We ran r2SCAN on the (0 1 1̄) face of triclinic Pr₂Mn₃Sb₄S₁₂ (P1̄) (top layer S, then Sb, from the bulk band edges) (remark: 4f levels left out) and found that its electron affinity is 4.0 eV.

When YTeO3(NO3) (Cmce) is calculated with r2SCAN+rVV10, the layer electron affinity is 3.37 eV, the layer thickness between outermost nuclei is 6.03 Å, the layer spacing in the crystal is 7.66 Å and the shortest contact between layers is 2.77 Å.

We ran DD-RSH-CAM on the point defect Snᵢ in orthorhombic titanium tin oxide Ti₃Sn₇O₂₀ (Cmmm) and found that its transition level above valence band (+4/+3) is 3.30 eV, its transition level below conduction band (+4/+3) is 1.80 eV, its transition level above valence band (+3/+2) is 3.91 eV and its transition level below conduction band (+3/+2) is 1.18 eV.

We ran r2SCAN+rVV10 with HSE06 band edges on Mg on In's site in ZnInGeAs3 (Cm) and found that its transition level above valence band (0/-1) is 0.05 eV and its transition level below conduction band (0/-1) is 0.26 eV.

When the point defect V_Zn in rhombohedral zinc aluminum oxide ZnAl₁₀O₁₆ (R3m) (under the most favorable growth conditions for the defect) is calculated with r2SCAN with HSE06 band edges, the formation energy with Fermi level in mid gap is 1.67 eV.

We ran r2SCAN+U on the (0 0 1) face of tetragonal chromium niobium fluoride CrNbF₆ (I4/mmm) (top layer F, then CrNbF₄) and found that its outer atoms move out from slab middle (F) is -0.04 Å.

When the (1 0 0) face of double perovskite Ba₂ZnMoO₆ (top layer ZnMoO₄, then O, from the bulk band edges) is calculated with r2SCAN, the electron affinity is 4.4 eV.

We ran r2SCAN with HSE06 band edges on Cr on Al's site in chalcopyrite AgAlS2 (I-42d) and found that its unpaired electrons (charge +1) is 2, its unpaired electrons (charge 0) is 3 and its unpaired electrons (charge -1) is 4.

When the point defect Tb_Sr in monoclinic SrSi₇N₁₀ (Pc) is calculated with r2SCAN with HSE06 band edges, the unpaired electrons outside 4f shells (charge +1) is 0.00, the unpaired electrons outside 4f shells (charge 0) is 1, the unpaired electrons outside 4f shells (charge -1) is 0.00, the unpaired electrons outside 4f shells (charge -2) is 1 and the unpaired electrons outside 4f shells (charge -3) is 0.00.

We ran r2SCAN+rVV10 with HSE06 band edges on V on Al's site in Ba2CaAl2P4 (C2/m) and found that its unpaired electrons (charge +2) is 0.00, its unpaired electrons (charge +1) is 1 and its unpaired electrons (charge 0) is 2.

When a random alloy of Ti0.25Mg0.75B2 (P6/mmm) is calculated with r2SCAN, the formation energy is -0.4 eV per atom.

When the neutral point defect V_In in tetragonal ordered In₀.₅Al₀.₅Sb (I4̄2d) (under indium-rich conditions) is calculated with r2SCAN+rVV10, the unrelaxed formation energy is 3.44 eV.